Relaxed structures from a DFT study of these cases:
- C on O's site with added H near the interface of amorphous SiO2 on β-Ga2O3(-201)
- C on O's site near the interface of amorphous SiO2 on β-Ga2O3(-201)

They can include metastable forms and reference structures, such as a clean host or a free molecule. Learned potentials proposed many of the starting structures, and made any amorphous part.

A periodic cell (CGa60O155Si33, charge +3, net moment 1 μB), relaxed in r2SCAN:
249
Lattice="10.5862 0 0 0.3246 10.5813 0 0 0 27.0751" pbc="T T T"
Ga 7.984 0.585 0.324
Ga 4.088 6.802 0.341
Ga 10.267 2.885 0.575
Ga 1.763 4.747 0.659
O 9.766 1.109 0.801
O 8.048 9.385 0.842
O 3.504 5.144 0.9
O 5.82 7.155 0.893
O 8.976 6.537 1
O 2.037 0.349 1.207
O 1.399 3.041 1.153
Ga 6.375 8.83 1.242
O 10.753 8.895 1.217
O 6.933 1.623 1.372
O 6.291 4.467 1.43
O 3.02 7.989 1.362
O 4.095 2.365 1.454
O 9.074 3.849 1.527
O 5.122 10.093 1.459
O 0.831 5.968 1.651
Ga 0.136 0.086 2.23
Ga 7.44 3.223 2.232
Ga 4.561 4.062 2.202
Ga 9.031 8.456 2.216
Ga 5.306 1.195 2.274
Ga 6.59 6.093 2.299
Ga 2.461 2.082 2.393
Ga 1.454 7.54 2.383
Ga 3.515 9.598 2.354
Ga 9.689 5.451 2.47
O 7.205 7.996 2.938
O 9.509 10.053 3.222
O 0.775 1.504 3.314
O 1.703 9.295 3.278
O 3.475 0.711 3.424
O 5.777 2.856 3.415
O 2.992 3.635 3.43
O 7.97 5.322 3.417
O 5.096 5.654 3.378
O 10.053 7.29 3.371
O 6.333 0.106 3.605
O 8.496 2.296 3.622
O 10.692 4.396 3.714
O 4.513 8.547 3.661
O 2.292 6.537 3.778
Ga 8.008 0.612 4.096
Ga 10.2 2.691 4.123
Ga 1.833 4.802 4.169
Ga 4.037 6.859 4.185
Ga 6.193 9.033 4.187
Ga 1.562 9.368 5.134
Ga 3.43 0.892 5.248
Ga 5.602 3.05 5.211
Ga 7.786 5.186 5.243
Ga 9.947 7.281 5.221
O 5.084 1.392 5.863
O 7.27 3.538 5.869
O 9.456 5.642 5.895
O 1.015 7.761 5.869
O 3.186 9.827 5.867
O 0.396 10.559 5.915
O 7.879 0.708 6
O 10.077 2.798 6.018
O 6.608 6.377 6.011
O 3.869 6.996 6.045
O 8.745 8.469 5.97
O 6.035 9.155 6.034
O 2.278 2.074 6.084
O 4.453 4.206 6.067
O 1.664 4.871 6.057
Ga 0.674 1.522 6.911
Ga 9.397 10.017 6.894
Ga 5.075 5.75 7.029
Ga 2.097 6.6 6.968
Ga 7.215 7.901 7.046
Ga 4.281 8.758 7.003
Ga 6.095 0.345 7.077
Ga 8.289 2.437 7.064
Ga 2.898 3.626 7.058
Ga 10.501 4.518 7.063
O 9.562 1.123 7.956
O 3.27 5.372 8.026
O 5.479 7.555 8.027
O 7.638 9.683 8.045
O 1.076 3.272 8.121
O 8.949 3.928 8.146
O 0.554 6.067 8.134
O 2.776 8.08 8.085
O 4.821 10.328 8.09
O 6.763 1.853 8.161
O 8.233 6.83 8.307
O 10.4 8.994 8.29
O 1.538 0.46 8.43
O 3.875 2.589 8.383
O 6.067 4.724 8.355
Ga 9.931 7.272 8.789
Ga 1.601 9.216 8.763
Ga 3.331 0.91 8.932
Ga 5.57 3.038 8.923
Ga 7.777 5.137 8.855
Ga 10.183 0.63 9.584
Ga 3.036 5.589 9.82
Ga 5.253 7.816 9.839
Ga 7.514 9.894 9.884
Ga 0.909 3.421 9.963
O 4.697 6.133 10.357
O 6.959 8.195 10.413
O 9.178 10.373 10.514
O 2.56 3.973 10.578
O 4.123 9.016 10.607
O 1.2 9.526 10.594
O 0.372 1.824 10.697
O 1.984 6.861 10.67
O 9.77 7.327 10.687
O 6.021 0.371 10.825
O 3.146 1.183 10.762
O 5.508 3.28 10.828
O 7.637 5.244 10.766
O 10.31 4.602 10.867
Ga 5.596 5.081 11.558
Ga 0.481 6.235 11.568
Ga 7.902 7.08 11.599
Ga 2.641 8.434 11.665
Ga 10.182 9.184 11.673
Ga 3.592 2.834 11.879
Ga 4.607 10.428 11.927
Ga 1.5 0.792 11.971
Ga 8.893 4.312 12.031
Ga 6.345 1.631 12.104
O 8.628 8.62 12.51
O 6.31 6.473 12.573
O 2.892 10.013 12.662
O 10.446 0.117 12.753
O 4.679 1.54 12.811
C 7.253 3.315 12.8
O 4.173 4.483 12.769
O 0.743 7.89 12.804
O 2.008 2.356 12.921
O 1.302 5.168 12.897
O 3.621 7.344 12.88
O 8.894 5.918 13.09
O 5.684 9.352 13.168
O 9.732 2.979 13.321
Ga 2.978 5.749 13.31
O 7.538 0.671 13.481
Ga 9.288 1.203 13.557
Ga 7.442 9.428 13.61
Ga 0.89 3.539 13.714
O 6.692 3.815 13.707
Ga 5.32 7.61 13.682
Si 0.692 7.864 14.449
Si 8.495 6.596 14.576
O 7.38 7.78 14.591
O 1.79 6.739 14.933
O 9.877 7.319 15.049
O 1.027 9.346 14.999
O 0.932 4.16 15.416
O 4.745 7.269 15.356
O 9.447 0.577 15.547
O 8.058 5.363 15.6
O 7.771 2.636 15.843
Si 1.621 5.48 16.012
Si 0.697 10.477 16.09
O 1.339 1.185 16.234
O 3.212 5.21 16.181
Si 7.324 4.128 16.321
O 5.728 4.232 16.346
Si 8.218 1.216 16.511
O 3.47 2.758 16.651
Si 4.806 8.024 16.742
O 7.002 0.229 16.851
Si 4.2 4.165 16.92
O 3.882 9.382 16.858
O 6.355 8.432 17.109
O 0.778 6.045 17.243
Si 2.225 2.005 17.363
O 0.54 9.714 17.47
O 8.99 1.626 17.857
O 7.907 4.116 17.987
O 4.216 7.137 17.985
Si 6.777 9.71 17.99
O 1.313 2.978 18.291
Si 3.813 10.066 18.345
O 2.96 0.995 18.355
O 4.31 4.565 18.49
O 9.101 6.3 18.678
Si 10.741 6.311 18.706
O 6.402 6.169 18.835
O 5.4 10.111 18.797
Si 8.446 2.708 18.909
Si 4.772 6.043 19.018
Si 0.988 9.269 18.977
O 8.026 9.451 18.99
Si 7.802 5.494 19.117
O 0.602 7.735 19.232
O 2.594 9.348 19.174
O 7.046 2.261 19.54
Si 0.699 3.542 19.698
O 0.7 5.154 19.668
O 9.711 3.095 19.779
O 10.545 10.162 19.867
Si 8.995 9.797 20.266
O 7.811 4.806 20.542
O 4.273 6.285 20.511
O 8.031 0.474 21.031
Si 6.857 1.567 21.035
O 1.428 3.087 21.031
O 5.389 0.942 21.177
O 9.095 8.556 21.289
O 3.249 10.341 21.709
Si 7.209 4.346 22.016
Si 4.334 5.708 22.043
O 7.231 2.73 22.085
O 5.67 4.787 22.109
Si 4.098 0.832 22.165
O 3.515 2.318 22.297
O 2.992 4.844 22.335
Si 2.314 3.375 22.369
O 0.866 8.823 22.536
Si 9.808 8.678 22.759
Si 2.14 9.812 22.838
O 8.208 4.994 23.077
O 4.486 6.932 23.064
O 1.174 0.612 23.348
O 9.227 10.039 23.433
O 4.66 0.408 23.614
O 9.303 7.37 23.562
O 1.38 3.149 23.694
O 3.076 9.213 24.005
Si 8.251 6.248 24.114
O 6.729 6.693 24.302
Si 0.838 1.779 24.389
Si 5.21 7.187 24.517
O 9.835 1.647 24.675
Si 4.395 9.922 24.666
Si 8.948 0.261 24.838
O 5.459 8.755 24.904
O 8.746 5.75 25.547
O 7.625 0.704 25.618
O 4.261 6.561 25.639
O 9.925 9.715 25.833
O 1.522 1.517 25.853
O 3.686 0.08 26.054
O 0.234 7.241 26.256
O 1.795 9.42 26.297
Si 2.193 0.248 26.638
Si 0.364 8.797 26.635
O 0.148 4.625 26.663
Si 9.806 6.035 26.712

A periodic cell (CGa60O155Si33, charge +3, net moment 1 μB), relaxed in r2SCAN:
249
Lattice="10.5862 0 0 0.3246 10.5813 0 0 0 27.0751" pbc="T T T"
Ga 8.005 0.58 0.344
Ga 4.116 6.793 0.268
Ga 10.279 2.884 0.585
Ga 1.773 4.751 0.669
O 9.783 1.109 0.837
O 3.52 5.151 0.889
O 5.828 7.145 0.898
O 8.061 9.381 0.88
O 8.994 6.537 1.042
O 2.08 0.331 1.216
O 1.417 3.04 1.164
O 10.784 8.879 1.245
Ga 6.386 8.817 1.254
O 6.975 1.603 1.447
O 3.063 7.977 1.357
O 4.125 2.368 1.477
O 6.302 4.464 1.472
O 5.15 10.091 1.5
O 9.109 3.826 1.604
O 0.86 5.956 1.698
Ga 0.167 0.061 2.23
Ga 4.563 4.074 2.215
Ga 9.051 8.431 2.224
Ga 5.322 1.191 2.314
Ga 7.456 3.227 2.284
Ga 6.584 6.101 2.329
Ga 2.487 2.074 2.394
Ga 1.513 7.531 2.385
Ga 3.538 9.586 2.369
Ga 9.713 5.454 2.508
O 7.205 7.986 2.965
O 9.535 10.036 3.24
O 0.812 1.482 3.311
O 1.735 9.282 3.304
O 3.004 3.642 3.446
O 7.971 5.318 3.445
O 5.108 5.655 3.438
O 10.047 7.279 3.406
O 3.506 0.722 3.462
O 5.787 2.852 3.459
O 6.324 0.099 3.669
O 8.512 2.295 3.707
O 4.517 8.536 3.696
O 10.717 4.409 3.766
O 2.316 6.546 3.814
Ga 8.02 0.585 4.079
Ga 10.252 2.681 4.081
Ga 1.863 4.816 4.211
Ga 6.194 9.012 4.224
Ga 4.05 6.86 4.264
Ga 5.578 3.078 5.238
Ga 9.948 7.302 5.247
Ga 1.6 9.358 5.17
Ga 3.448 0.911 5.288
Ga 7.763 5.238 5.261
O 7.255 3.573 5.89
O 9.441 5.66 5.924
O 1.014 7.759 5.905
O 3.224 9.837 5.891
O 0.441 10.574 5.947
O 7.863 0.688 6.007
O 5.101 1.428 5.96
O 10.161 2.802 5.995
O 8.734 8.48 6.015
O 2.316 2.115 6.124
O 4.454 4.237 6.122
O 1.692 4.908 6.108
O 6.587 6.398 6.065
O 3.845 7.016 6.132
O 6.018 9.133 6.082
Ga 8.424 2.448 6.796
Ga 9.47 9.994 6.912
Ga 0.746 1.5 7.015
Ga 10.532 4.538 7.016
Ga 6.088 0.259 7.053
Ga 2.928 3.651 7.122
Ga 5.06 5.775 7.113
Ga 2.09 6.651 7.09
Ga 7.205 7.902 7.115
Ga 4.216 8.778 7.134
O 9.519 1.145 7.893
O 1.096 3.296 8.13
O 8.978 3.883 8.141
O 3.27 5.397 8.149
O 5.428 7.532 8.12
O 7.556 9.68 8.128
O 0.545 6.004 8.214
O 2.665 8.19 8.16
O 4.854 10.34 8.172
O 6.897 1.821 8.344
O 8.239 6.812 8.342
O 10.386 8.969 8.289
O 1.657 0.523 8.392
O 6.106 4.688 8.363
O 3.947 2.603 8.471
Ga 9.946 7.27 8.825
Ga 7.809 5.109 8.88
Ga 1.495 9.406 8.884
Ga 3.353 0.934 9.012
Ga 5.62 3.051 9.03
Ga 8.405 1.254 9.309
Ga 0.883 3.823 9.85
Ga 3.108 5.559 9.991
Ga 5.17 7.646 9.957
Ga 7.2 9.753 9.991
O 8.898 10.385 10.393
O 4.803 5.934 10.493
O 6.876 8.052 10.476
O 10.425 2.201 10.573
O 2.54 3.91 10.605
C 9.257 2.47 10.681
O 9.795 7.421 10.688
O 4.118 8.925 10.709
O 1.262 9.546 10.742
O 2.965 1.15 10.848
O 7.687 5.202 10.792
O 1.999 6.824 10.754
O 5.871 0.407 10.91
O 5.812 3.189 10.888
O 10.351 4.76 10.96
Ga 10.103 9.319 11.489
Ga 7.972 7.053 11.603
Ga 5.722 4.91 11.812
Ga 0.482 6.316 11.761
Ga 2.655 8.328 11.804
Ga 3.361 2.796 12.033
Ga 4.604 10.409 11.993
Ga 1.499 0.572 12.095
Ga 8.772 4.257 12.082
Ga 6.231 1.851 12.22
O 8.629 8.709 12.447
O 10.298 0.283 12.587
O 6.388 6.424 12.672
O 4.16 4.365 12.798
O 0.717 7.92 12.849
O 2.943 9.912 12.818
O 4.557 1.573 12.866
O 1.765 2.296 12.929
O 1.424 5.185 13.018
O 9.001 5.998 12.97
O 3.675 7.224 12.984
O 6.987 3.637 13.18
O 5.663 9.365 13.197
O 7.471 0.792 13.293
O 9.63 3.076 13.359
Ga 7.429 9.521 13.52
Ga 9.206 1.294 13.619
Ga 3.111 5.654 13.643
Ga 5.382 7.607 13.743
Ga 0.787 3.613 13.767
Si 8.412 6.62 14.453
Si 0.56 7.942 14.483
O 7.367 7.876 14.515
Si 6.971 3.903 14.853
O 0.833 9.472 14.914
O 7.808 5.271 15.148
O 1.652 6.927 15.097
O 9.764 7.302 15.051
O 4.809 7.215 15.41
O 9.303 0.591 15.485
O 7.638 2.565 15.511
O 5.477 4.02 15.468
O 0.671 4.268 15.454
O 3.11 5.171 15.613
Si 1.479 5.551 15.977
Si 0.533 10.505 16.11
O 1.17 1.203 16.286
Si 8.081 1.321 16.442
O 3.225 2.826 16.381
Si 4.162 4.131 16.405
Si 4.836 8.039 16.766
O 3.893 9.387 16.814
O 6.901 0.318 16.853
O 6.375 8.483 17.103
Si 2.148 2.057 17.315
O 0.958 5.964 17.408
O 0.424 9.622 17.424
O 8.955 1.731 17.702
O 4.453 4.607 17.914
O 4.234 7.167 18.004
Si 6.755 9.768 17.997
O 3.074 1.097 18.186
O 8.126 4.138 18.159
O 1.317 3.001 18.327
Si 3.808 10.135 18.271
O 9.133 6.432 18.698
Si 4.859 5.928 18.825
O 6.465 6.114 18.764
Si 10.751 6.299 18.794
O 5.366 10.126 18.797
Si 8.485 2.741 18.886
Si 0.951 9.263 18.945
O 8.002 9.511 18.991
Si 7.892 5.461 19.087
O 2.541 9.509 19.089
O 0.721 7.713 19.281
O 7.106 2.179 19.518
Si 0.656 3.477 19.756
O 0.549 5.09 19.775
O 10.512 10.152 19.833
O 9.754 2.839 19.866
O 4.297 5.908 20.332
Si 8.973 9.793 20.278
O 7.877 4.955 20.616
Si 6.9 1.566 21.024
O 1.478 3.052 21.049
O 8.015 0.417 21.117
O 5.409 0.974 21.182
O 9.11 8.54 21.288
O 3.273 10.338 21.71
Si 7.284 4.353 22.012
Si 4.383 5.607 21.952
O 7.31 2.735 22.051
Si 4.131 0.828 22.168
O 5.725 4.734 22.16
O 3.533 2.299 22.361
Si 2.335 3.356 22.39
O 3.022 4.817 22.357
O 0.883 8.813 22.522
Si 9.827 8.655 22.751
Si 2.155 9.805 22.822
O 4.518 6.9 22.924
O 8.266 4.923 23.147
O 1.179 0.594 23.353
O 9.264 10.004 23.473
O 4.687 0.383 23.616
O 9.334 7.344 23.564
O 1.392 3.138 23.72
O 3.078 9.198 24
Si 8.271 6.225 24.106
O 6.74 6.661 24.234
Si 0.868 1.758 24.4
Si 5.213 7.146 24.402
Si 4.416 9.884 24.642
O 9.871 1.621 24.733
O 5.471 8.704 24.831
Si 8.971 0.241 24.862
O 7.646 0.695 25.645
O 8.718 5.796 25.588
O 4.279 6.534 25.564
O 1.581 1.487 25.857
O 9.927 9.705 25.892
O 3.731 0.005 26.065
O 0.257 7.224 26.295
O 1.816 9.397 26.315
Si 2.239 0.215 26.638
O 10.717 4.624 26.701
Si 9.797 6.041 26.73
Si 0.385 8.784 26.655

A periodic cell (CGa60O155Si33, charge +3, net moment 1 μB), relaxed in r2SCAN:
249
Lattice="10.5862 0 0 0.3246 10.5813 0 0 0 27.0751" pbc="T T T"
Ga 8.028 0.554 0.299
Ga 4.128 6.782 0.275
Ga 10.314 2.869 0.545
Ga 1.794 4.742 0.629
O 9.795 1.103 0.804
O 8.083 9.362 0.842
O 3.534 5.139 0.889
O 5.84 7.129 0.894
O 9.023 6.544 1.019
O 2.071 0.342 1.19
O 1.431 3.049 1.172
Ga 6.409 8.802 1.209
O 10.805 8.876 1.208
O 6.976 1.604 1.343
O 3.065 7.969 1.325
O 4.123 2.355 1.424
O 6.33 4.467 1.413
O 5.158 10.072 1.425
O 9.123 3.843 1.508
O 0.872 5.948 1.648
Ga 0.18 0.069 2.206
Ga 5.342 1.17 2.218
Ga 7.494 3.209 2.181
Ga 4.594 4.054 2.151
Ga 9.077 8.414 2.188
Ga 6.622 6.082 2.308
Ga 3.55 9.58 2.32
Ga 2.5 2.07 2.384
Ga 1.503 7.526 2.354
Ga 9.736 5.434 2.474
O 7.238 7.975 2.929
O 9.559 10.022 3.196
O 0.82 1.48 3.308
O 5.821 2.835 3.34
O 1.761 9.276 3.258
O 3.523 0.704 3.405
O 8.008 5.307 3.411
O 5.147 5.61 3.422
O 10.1 7.27 3.366
O 3.066 3.614 3.458
O 6.365 0.102 3.591
O 8.534 2.284 3.607
O 4.552 8.531 3.638
O 0.152 4.371 3.714
O 2.341 6.519 3.754
Ga 8.062 0.583 4.045
Ga 10.244 2.664 4.114
Ga 1.876 4.788 4.154
Ga 4.077 6.852 4.173
Ga 6.23 9.021 4.165
Ga 5.669 3.031 5.095
Ga 1.624 9.36 5.114
Ga 3.456 0.917 5.226
Ga 7.816 5.207 5.237
Ga 9.994 7.281 5.209
O 7.296 3.542 5.846
O 1.068 7.756 5.846
O 3.252 9.833 5.838
O 7.958 0.678 5.949
O 5.121 1.415 5.851
O 9.498 5.636 5.87
O 8.789 8.476 5.938
O 0.465 10.553 5.897
O 10.132 2.775 6.018
O 6.639 6.405 6.001
O 3.897 6.973 6.044
O 6.07 9.155 6.02
O 2.309 2.106 6.06
O 1.725 4.879 6.052
O 4.65 4.05 6.326
Ga 0.744 1.486 6.932
Ga 9.473 10.001 6.873
Ga 6.175 0.3 7.001
Ga 8.396 2.409 6.998
Ga 2.118 6.624 6.994
Ga 7.279 7.917 7.042
Ga 4.305 8.809 7.037
Ga 2.818 3.641 7.124
Ga 10.514 4.535 7.073
Ga 5.112 5.864 7.075
Ga 5.532 3.15 7.949
O 9.626 1.094 7.962
O 6.804 1.868 8
O 5.489 7.585 8.043
O 7.674 9.687 8.032
O 1.101 3.305 8.144
O 8.964 3.926 8.099
O 3.278 5.395 8.066
O 0.578 6.079 8.122
O 2.792 8.125 8.081
O 4.902 10.359 8.105
O 8.295 6.848 8.259
O 10.451 8.996 8.258
O 1.687 0.487 8.358
O 3.863 2.637 8.435
O 6.096 4.821 8.383
Ga 9.976 7.294 8.812
Ga 1.638 9.295 8.773
Ga 7.83 5.155 8.856
Ga 3.419 0.938 8.985
Ga 10.098 0.605 9.652
Ga 3.025 5.569 9.877
Ga 5.25 7.772 9.874
Ga 7.426 9.905 9.868
Ga 0.941 3.415 10.004
O 4.685 6.098 10.421
O 6.952 8.193 10.39
O 1.071 9.74 10.53
O 9.052 10.401 10.549
O 2.613 3.932 10.647
O 0.331 1.842 10.685
O 7.89 5.396 10.672
O 1.975 6.876 10.709
O 9.857 7.404 10.69
O 4.096 8.946 10.657
O 3.098 1.164 10.811
O 5.937 0.352 10.859
O 10.405 4.588 10.943
O 6.078 3.722 11.366
Ga 7.939 7.074 11.544
Ga 0.486 6.229 11.671
Ga 10.134 9.191 11.663
Ga 2.709 8.291 11.804
Ga 1.411 0.722 11.939
Ga 8.829 4.26 11.938
Ga 4.546 10.434 11.913
Ga 5.267 5.309 11.965
Ga 3.417 2.821 12.111
Ga 6.408 1.42 12.28
C 6.942 3.322 12.293
O 8.606 8.59 12.524
O 6.321 6.607 12.626
O 10.359 0.126 12.748
O 2.838 9.948 12.657
O 4.651 1.565 12.806
O 0.737 7.916 12.835
O 1.843 2.302 12.999
O 3.992 4.449 13
O 1.327 5.205 13.027
O 8.907 5.925 13.006
O 3.667 7.187 12.989
O 5.648 9.415 13.22
O 9.608 3.006 13.318
O 6.664 3.882 13.53
O 7.526 0.597 13.559
Ga 9.258 1.225 13.628
Ga 7.433 9.378 13.644
Ga 0.745 3.587 13.734
Ga 2.928 5.754 13.831
Ga 5.327 7.692 13.811
Si 8.414 6.568 14.483
Si 0.564 7.921 14.476
O 7.317 7.787 14.626
O 9.762 7.307 15.03
O 0.894 9.399 15.005
O 1.633 6.831 15.07
Si 6.956 3.956 15.163
O 7.869 5.284 15.339
O 4.669 7.271 15.434
O 0.648 4.216 15.452
O 9.344 0.567 15.556
O 7.634 2.556 15.617
O 5.505 4.112 15.84
O 3.046 5.163 15.824
Si 1.396 5.49 16.053
Si 0.554 10.465 16.165
O 1.202 1.151 16.351
Si 8.107 1.277 16.496
O 3.247 2.775 16.482
Si 4.094 4.128 16.618
Si 4.753 8.048 16.822
O 6.912 0.282 16.895
O 3.822 9.4 16.9
O 6.302 8.473 17.128
Si 2.135 2.025 17.39
O 0.778 6.003 17.403
O 0.41 9.603 17.489
O 8.96 1.704 17.768
O 4.174 7.148 18.047
Si 6.722 9.745 18.027
O 8.13 4.134 18.2
O 4.274 4.578 18.152
O 3.019 1.09 18.331
O 1.28 3.015 18.341
Si 3.767 10.128 18.37
O 6.389 6.062 18.784
Si 10.659 6.312 18.844
O 9.045 6.455 18.784
O 5.343 10.112 18.846
Si 8.487 2.733 18.93
Si 4.782 5.94 18.927
Si 0.915 9.254 19.013
O 7.966 9.461 19.015
Si 7.826 5.444 19.131
O 2.508 9.476 19.18
O 0.67 7.703 19.34
O 7.096 2.187 19.545
Si 0.643 3.483 19.783
O 0.507 5.094 19.789
O 9.746 2.836 19.924
O 10.463 10.152 19.883
Si 8.921 9.768 20.306
O 4.269 6.009 20.443
O 7.805 4.933 20.654
Si 6.852 1.567 21.039
O 1.516 3.075 21.049
O 7.919 0.373 21.14
O 5.331 1.047 21.152
O 9.084 8.503 21.296
O 3.233 10.381 21.713
Si 4.356 5.634 22.038
O 7.269 2.716 22.087
Si 7.232 4.334 22.059
Si 4.103 0.847 22.184
O 5.677 4.724 22.227
Si 2.312 3.373 22.432
O 2.996 4.836 22.427
O 3.496 2.299 22.49
O 0.88 8.811 22.511
Si 9.829 8.625 22.743
Si 2.139 9.813 22.828
O 4.522 6.929 22.992
O 8.223 4.911 23.18
O 1.156 0.586 23.393
O 9.248 9.972 23.447
O 4.739 0.312 23.568
O 9.367 7.308 23.561
O 1.31 3.155 23.715
O 3.083 9.198 23.981
Si 8.277 6.224 24.121
O 6.77 6.739 24.255
Si 0.799 1.774 24.396
Si 5.228 7.157 24.462
Si 4.405 9.898 24.643
O 9.8 1.623 24.686
Si 8.941 0.219 24.826
O 5.417 8.706 24.964
O 7.61 0.639 25.609
O 8.731 5.782 25.594
O 4.309 6.467 25.585
O 1.478 1.533 25.879
O 9.937 9.71 25.86
O 3.683 0.124 25.997
O 0.276 7.228 26.255
O 1.824 9.421 26.279
Si 2.202 0.261 26.611
O 0.176 4.62 26.648
Si 0.4 8.788 26.621
Si 9.833 6.036 26.713
